At the r²SCAN level, Y₅In₂O₂ (Imma, no. 74) shows an EFG tensor eigenvalue V_zz for In of -2.41 ×10²¹ V/m², an asymmetry parameter of the electric field gradient at In of 0.94, an In NQCC (absolute value) of 45.0 MHz and a maximum indium nuclear quadrupole resonance (NQR) frequency of 6.93 MHz.
At the r²SCAN level, YCoSn2 (P-1) shows an EFG tensor eigenvalue V_zz for Y of 2.92 ×10²¹ V/m², an asymmetry parameter of the electric field gradient at Y of 0.14, an EFG tensor eigenvalue V_zz for Co of -1.92 ×10²¹ V/m², an asymmetry parameter of the electric field gradient at Co of 0.41, a Co NQCC (absolute value) of 19.5 MHz and a maximum cobalt nuclear quadrupole resonance (NQR) frequency of 4.10 MHz.
According to r²SCAN, Ag₃Sc₃TiSe₈ (R3̄m, no. 166) has an EFG tensor eigenvalue V_zz for Ti of -0.62 ×10²¹ V/m², an asymmetry parameter of the electric field gradient at Ti of 0.00, a Ti NQCC (absolute value) of 3.69 MHz and a maximum titanium nuclear quadrupole resonance (NQR) frequency of 0.790 MHz.
According to r²SCAN, PtCu2Au (Cmmm) has an EFG tensor eigenvalue V_zz for Cu of -1.21 ×10²¹ V/m², an asymmetry parameter of the electric field gradient at Cu of 0.36, a Cu NQCC (absolute value) of 6.44 MHz and a maximum copper nuclear quadrupole resonance (NQR) frequency of 3.29 MHz.
According to r²SCAN, BaHf15O31 (P1) has an EFG tensor eigenvalue V_zz for Ba of 32.1 ×10²¹ V/m², an asymmetry parameter of the electric field gradient at Ba of 0.77, a Ba NQCC (absolute value) of 183 MHz and a maximum barium nuclear quadrupole resonance (NQR) frequency of 100 MHz.
At the r²SCAN level, SrY2Ni4Ga2 (C2/m) shows an EFG tensor eigenvalue V_zz for Ga of 9.48 ×10²¹ V/m², an asymmetry parameter of the electric field gradient at Ga of 0.27, a Ga NQCC (absolute value) of 39.2 MHz and a maximum gallium nuclear quadrupole resonance (NQR) frequency of 19.8 MHz.
According to r²SCAN, Pt₄Cu₃Ga (P4/mmm, no. 123) has an EFG tensor eigenvalue V_zz for Ga of 0.07 ×10²¹ V/m², an asymmetry parameter of the electric field gradient at Ga of 0.00, a Ga NQCC (absolute value) of 0.306 MHz and a maximum gallium nuclear quadrupole resonance (NQR) frequency of 0.153 MHz.
At the r2SCAN+rVV10 level, CsCaHCl₂ (P4/mmm, no. 123) shows an EFG tensor eigenvalue V_zz for Cl of 3.32 ×10²¹ V/m², an asymmetry parameter of the electric field gradient at Cl of 0.44, a Cl NQCC (absolute value) of 6.57 MHz and a maximum chlorine nuclear quadrupole resonance (NQR) frequency of 3.39 MHz.
According to r2SCAN+rVV10, Ba6Sb2PS (P21/c) has an EFG tensor eigenvalue V_zz for S of -1.50 ×10²¹ V/m², an asymmetry parameter of the electric field gradient at S of 0.94, a S NQCC (absolute value) of 2.51 MHz and a maximum sulfur nuclear quadrupole resonance (NQR) frequency of 1.43 MHz.
According to r2SCAN+rVV10, Ba₂TeSe₅ (Cm, no. 8) has an EFG tensor eigenvalue V_zz for Te of -81.0 ×10²¹ V/m² and an asymmetry parameter of the electric field gradient at Te of 0.22.
At the r2SCAN+rVV10 level, YSc₂Te (Cmcm, no. 63) shows an EFG tensor eigenvalue V_zz for Y of 5.81 ×10²¹ V/m², an asymmetry parameter of the electric field gradient at Y of 0.65, an EFG tensor eigenvalue V_zz for Sc of -1.24 ×10²¹ V/m², an asymmetry parameter of the electric field gradient at Sc of 0.62, a Sc NQCC (absolute value) of 6.59 MHz and a maximum scandium nuclear quadrupole resonance (NQR) frequency of 1.36 MHz.
According to r²SCAN, Sc₃Hf₂Zn₃ (Immm, no. 71) has an EFG tensor eigenvalue V_zz for Hf of -16.1 ×10²¹ V/m², an asymmetry parameter of the electric field gradient at Hf of 0.94, a Hf NQCC (absolute value) of 1314 MHz and a maximum hafnium nuclear quadrupole resonance (NQR) frequency of 255 MHz.
According to r2SCAN+U, LiFeSiO₄ (Pc, no. 7) has an EFG tensor eigenvalue V_zz for Li of -0.138 ×10²¹ V/m², an asymmetry parameter of the electric field gradient at Li of 0.51, a Li NQCC (absolute value) of 0.134 MHz, a maximum lithium nuclear quadrupole resonance (NQR) frequency of 0.070 MHz, an EFG tensor eigenvalue V_zz for Fe of 4.42 ×10²¹ V/m² and an asymmetry parameter of the electric field gradient at Fe of 0.95.
At the r²SCAN level, Ti₃FeRu₄ (P4/mmm, no. 123) shows an EFG tensor eigenvalue V_zz for Fe of -0.38 ×10²¹ V/m² and an asymmetry parameter of the electric field gradient at Fe of 0.00.
At the r²SCAN level, BaRhPdSn₂ (P4/nmm, no. 129) shows an EFG tensor eigenvalue V_zz for Pd of -3.32 ×10²¹ V/m², an asymmetry parameter of the electric field gradient at Pd of 0.00, a Pd NQCC (absolute value) of 53.0 MHz and a maximum palladium nuclear quadrupole resonance (NQR) frequency of 15.9 MHz.
At the r²SCAN level, Cs₂LiAl₃F₁₂ (R3̄m, no. 166) shows an EFG tensor eigenvalue V_zz for Cs of 1.16 ×10²¹ V/m², an asymmetry parameter of the electric field gradient at Cs of 0.00, a Cs NQCC (absolute value) of 0.096 MHz, a maximum cesium nuclear quadrupole resonance (NQR) frequency of 0.021 MHz, an EFG tensor eigenvalue V_zz for Li of -0.012 ×10²¹ V/m² and an asymmetry parameter of the electric field gradient at Li of 0.00.
At the r²SCAN level, La2Pt4In5 (Fmmm) shows an EFG tensor eigenvalue V_zz for La of 15.0 ×10²¹ V/m², an asymmetry parameter of the electric field gradient at La of 0.62, a La NQCC (absolute value) of 74.9 MHz and a maximum lanthanum nuclear quadrupole resonance (NQR) frequency of 15.4 MHz.
At the r²SCAN level, MgCd₄O₅ (I4/mmm, no. 139) shows an EFG tensor eigenvalue V_zz for Mg of -1.46 ×10²¹ V/m², an asymmetry parameter of the electric field gradient at Mg of 0.00, a Mg NQCC (absolute value) of 7.00 MHz and a maximum magnesium nuclear quadrupole resonance (NQR) frequency of 2.10 MHz.
According to r²SCAN, CsUTaO₆ (Imma, no. 74) has an EFG tensor eigenvalue V_zz for Cs of -1.00 ×10²¹ V/m², an asymmetry parameter of the electric field gradient at Cs of 0.71, a Cs NQCC (absolute value) of 0.083 MHz, a maximum cesium nuclear quadrupole resonance (NQR) frequency of 0.017 MHz, an EFG tensor eigenvalue V_zz for U of 3.21 ×10²¹ V/m² and an asymmetry parameter of the electric field gradient at U of 0.28.
According to r2SCAN+U, FeTi₂O₅ (C2/c, no. 15) has an EFG tensor eigenvalue V_zz for Fe of 16.7 ×10²¹ V/m², an asymmetry parameter of the electric field gradient at Fe of 0.36, an EFG tensor eigenvalue V_zz for Ti of -1.57 ×10²¹ V/m², an asymmetry parameter of the electric field gradient at Ti of 0.81, a Ti NQCC (absolute value) of 9.37 MHz and a maximum titanium nuclear quadrupole resonance (NQR) frequency of 1.87 MHz.
According to r2SCAN+rVV10, Na3CdSbSe4 (P21/c) has an EFG tensor eigenvalue V_zz for Cd of 1.34 ×10²¹ V/m², an asymmetry parameter of the electric field gradient at Cd of 0.14, an EFG tensor eigenvalue V_zz for Sb of -24.0 ×10²¹ V/m², an asymmetry parameter of the electric field gradient at Sb of 0.09, a Sb NQCC (absolute value) of 315 MHz and a maximum antimony nuclear quadrupole resonance (NQR) frequency of 94.4 MHz.
According to r²SCAN, NbVPd₁₄ (P4/mmm, no. 123) has an EFG tensor eigenvalue V_zz for Nb of -1.73 ×10²¹ V/m², an asymmetry parameter of the electric field gradient at Nb of 0.00, a Nb NQCC (absolute value) of 13.4 MHz, a maximum niobium nuclear quadrupole resonance (NQR) frequency of 2.24 MHz, an EFG tensor eigenvalue V_zz for V of 1.60 ×10²¹ V/m² and an asymmetry parameter of the electric field gradient at V of 0.00.
According to r2SCAN+rVV10, CsCa₂Br₅ (Immm, no. 71) has an EFG tensor eigenvalue V_zz for Cs of -5.87 ×10²¹ V/m², an asymmetry parameter of the electric field gradient at Cs of 0.68, a Cs NQCC (absolute value) of 0.487 MHz, a maximum cesium nuclear quadrupole resonance (NQR) frequency of 0.099 MHz, an EFG tensor eigenvalue V_zz for Ca of -0.52 ×10²¹ V/m² and an asymmetry parameter of the electric field gradient at Ca of 0.34.
According to r²SCAN, CrRuRh₂ (I4/mmm, no. 139) has an EFG tensor eigenvalue V_zz for Cr of -0.14 ×10²¹ V/m², an asymmetry parameter of the electric field gradient at Cr of 0.00, a Cr NQCC (absolute value) of 0.496 MHz, a maximum chromium nuclear quadrupole resonance (NQR) frequency of 0.248 MHz, an EFG tensor eigenvalue V_zz for Ru of -0.44 ×10²¹ V/m² and an asymmetry parameter of the electric field gradient at Ru of 0.00.
At the r²SCAN level, Y2Zn7Al (P-4m2) shows an EFG tensor eigenvalue V_zz for Y of 3.93 ×10²¹ V/m², an asymmetry parameter of the electric field gradient at Y of 0.06, an EFG tensor eigenvalue V_zz for Al of -1.20 ×10²¹ V/m², an asymmetry parameter of the electric field gradient at Al of 0.00, an Al NQCC (absolute value) of 4.26 MHz and a maximum aluminum nuclear quadrupole resonance (NQR) frequency of 1.28 MHz.
According to r²SCAN, Ta₂Al₃ (Fdd2, no. 43) has an EFG tensor eigenvalue V_zz for Ta of -10.7 ×10²¹ V/m², an asymmetry parameter of the electric field gradient at Ta of 0.51, a Ta NQCC (absolute value) of 818 MHz and a maximum tantalum nuclear quadrupole resonance (NQR) frequency of 171 MHz.
According to r2SCAN+rVV10, Ag₃PaCl₈ (C222, no. 21) has an EFG tensor eigenvalue V_zz for Pa of 16.9 ×10²¹ V/m² and an asymmetry parameter of the electric field gradient at Pa of 0.84.
According to r2SCAN+rVV10, CaMg₅Cl₁₂ (C2/m, no. 12) has an EFG tensor eigenvalue V_zz for Ca of 1.05 ×10²¹ V/m², an asymmetry parameter of the electric field gradient at Ca of 0.01, a Ca NQCC (absolute value) of 1.03 MHz and a maximum calcium nuclear quadrupole resonance (NQR) frequency of 0.221 MHz.
At the r²SCAN level, Au8Ga2Ge (C2/m) shows an EFG tensor eigenvalue V_zz for Ga of 2.42 ×10²¹ V/m², an asymmetry parameter of the electric field gradient at Ga of 0.81, a Ga NQCC (absolute value) of 10.0 MHz, a maximum gallium nuclear quadrupole resonance (NQR) frequency of 5.53 MHz, an EFG tensor eigenvalue V_zz for Ge of -8.31 ×10²¹ V/m² and an asymmetry parameter of the electric field gradient at Ge of 0.06.
According to r²SCAN, Cs4TlCa3F12 (Im-3m) has an EFG tensor eigenvalue V_zz for Ca of -1.06 ×10²¹ V/m², an asymmetry parameter of the electric field gradient at Ca of 0.00, a Ca NQCC (absolute value) of 1.04 MHz and a maximum calcium nuclear quadrupole resonance (NQR) frequency of 0.223 MHz.
At the r2SCAN+rVV10 level, Tl₂HfCl₂F₄ (C2/m, no. 12) shows an EFG tensor eigenvalue V_zz for Cl of 6.15 ×10²¹ V/m², an asymmetry parameter of the electric field gradient at Cl of 0.23, a Cl NQCC (absolute value) of 12.1 MHz, a maximum chlorine nuclear quadrupole resonance (NQR) frequency of 6.13 MHz, an EFG tensor eigenvalue V_zz for F of 2.84 ×10²¹ V/m² and an asymmetry parameter of the electric field gradient at F of 0.82.
According to r²SCAN, Zr3Pd3Sb4 (I-43d) has an EFG tensor eigenvalue V_zz for Zr of 2.15 ×10²¹ V/m², an asymmetry parameter of the electric field gradient at Zr of 0.00, a Zr NQCC (absolute value) of 9.15 MHz, a maximum zirconium nuclear quadrupole resonance (NQR) frequency of 2.74 MHz, an EFG tensor eigenvalue V_zz for Sb of -11.6 ×10²¹ V/m² and an asymmetry parameter of the electric field gradient at Sb of 0.00.